the strontium tantalum oxide Sr4Ta2O9 in P321 was studied in r2SCAN meta-GGA, where its total magnetic moment per atom equals 0.00 Bohr magnetons per atom.